Simulation summary

With DFT (LDA), we obtain for a vanadium substitutional on Pt in 1T-platinum disulfide (x_V = 11.1%) a maximum site-projected spin moment of 1.292 μ_B. Calculations on the (100) surface of SrMg2Ag4 in I4/mmm (3.6 Å film) with r2SCAN+SOC (remark: doubtful: it includes the strain energy of another functional's geometry) yield a surface formation energy of 0.99 J/m^2. With DFT-r2SCAN, we obtain for an Al substitutional on Ge (site 4 of 8) in C1 Ge8 Sn1 in Cm (sublattice concentration 1/24) a lattice constant a of 6.793 Å, a b of 3.922 Å, a c-axis lattice parameter of 16.51 Å, an average distance from the dopant site to its 4 nearest neighbors of 2.532 Å and a relative change in mean atomic volume of -0.209 %. Calculations on Cr5 Mg1 Se8 in I-4m2 with HSEsol yield a maximum site-projected spin moment of 3.586 μ_B. Calculations on Dy1 Ge2 Mn2 in I4/mmm with rMS-RPBEl yield a theoretical band gap of 0.00 eV. With DFT-r2SCAN, we obtain for a Mn substitutional on Ti (12-fold site) in Ga2 P1 Ti6 in P-62m (sublattice concentration 1/18) a lattice constant a of 6.902 Å, a c-axis lattice parameter of 3.398 Å, an average distance from the dopant site to its 12 nearest neighbors of 2.771 Å and a relative change in mean atomic volume of -1.937 %. With DFT-r2SCAN, we obtain for a neutral Nb-on-Ru antisite (site 1 of 3) in Nb2Ru3Ni3Al4 in P1 (36-atom cell) a DOS near EF (about ±0.4 eV) of 0.482 states/eV per atom. Calculations on Nb substituting for Ti (3-fold site) in TiO in P-62m (1 in 18) with DFT-PBEsol yield an energy of substitution of 1.76 eV. With DFT-HSE06, we obtain for MgGeAs2 in I-42d a theoretical largest eigenvalue gap in the neighborhood of the Fermi level of 1.503 eV and a theoretical HOMO-LUMO gap of 1.503 eV. Calculations on a (10-10) film of Be2Re (about 11 Å thick, with Zn for the outermost Be) with DFT-HSE06 yield a DOS near EF (about ±0.2 eV) of 0.286 states/eV per atom. With BEEF-vdW, we obtain for a (110) thin film of Hf1 Ir1 Sn1 (thickness: approx. 9 Å) a DOS near EF (about ±0.2 eV) of 0.970 states/eV per atom. With r2SCAN+rVV10, we obtain for VMn3Te8 in R-3m a magnetic moment per atom of 0.90 μB/atom.